compound & space group & functional & remark & energy of formation [eV per atom] \\
\hline
trigonal Ti$_{2}$WAl$_{3}$ & P$\bar{3}$m1, No. 164 & mBEEF & - & -0.25 \\
orthorhombic TiNiCu & Cmcm, No. 63 & BEEF-vdW & - & -0.23 \\
Ti3CN2 & P-3m1 & r²SCAN & - & -1.67 \\
tetragonal ZrNbAs & I4/mmm, No. 139 & r²SCAN & - & -0.96 \\
monoclinic LaAlSe$_{2}$ & P2$_{1}$, No. 4 & r²SCAN & - & -1.51 \\
triclinic CsScGeBr$_{3}$Cl$_{3}$ & P1, No. 1 & LDA & doubtful: it includes the strain energy of another functional's geometry & -1.75 \\
In2PBi & I-42d & AM05 & - & -0.05 \\
tetragonal TaNbWMo & I4/mmm, No. 139 & HSE & - & -0.12 \\
Zr8AlIn & P4/m & MACE-MPA-0 (machine-learned potential) & - & -0.18 \\
orthorhombic Cs$_{2}$CdS$_{2}$ & Ibam, No. 72 & LDA & - & -1.10 \\
cubic YAg$_{2}$In & Fm$\bar{3}$m, No. 225 & HSE & - & -0.44 \\
monoclinic Ta$_{6}$C$_{5}$ & C2/m, No. 12 & GGA-PBEsol & - & -0.72 \\
rhombohedral In$_{7}$As$_{2}$Sb$_{5}$ & R3m, No. 160 & optPBE-vdW & doubtful: it includes the strain energy of another functional's geometry & -0.10 \\
tetragonal LaCuO & P4/nmm, No. 129 & GGA-PBEsol & - & -1.75 \\
tetragonal MgIn$_{2}$GeN$_{4}$ & I$\bar{4}$2m, No. 121 & HSE & - & -0.24 \\
triclinic Zr$_{3}$CuAu$_{2}$Ga$_{3}$Sn$_{3}$ & P$\bar{1}$, No. 2 & LDA & doubtful: it includes the strain energy of another functional's geometry & -0.46 \\
tetragonal ordered Sn$_{0.1}$Ge$_{0.3}$Si$_{0.6}$ & I$\bar{4}$m2, No. 119 & optB88-vdW & - & 0.08 \\
tetragonal IrCuPt$_{4}$ & I422, No. 97 & r²SCAN & - & 0.25 \\
monoclinic Mg$_{4}$ZnCdS$_{6}$ & C2/m, No. 12 & r²SCAN & - & -1.35 \\
cubic Mg$_{3}$GeN & Pm$\bar{3}$m, No. 221 & WC & - & -0.58 \\
trigonal Rb$_{2}$LiAlF$_{6}$ & P$\bar{3}$m1, No. 164 & MS2 & doubtful: it includes the strain energy of another functional's geometry & -3.21 \\
RuB & P63/mmc & GGA-PBEsol & - & -0.28 \\
Ti2Ag3 & C2/m & r²SCAN & - & 0.08 \\
hexagonal CaGa$_{2}$Si$_{2}$ & P6$_{3}$/mmc, No. 194 & HSE & doubtful: it includes the strain energy of another functional's geometry & -0.18 \\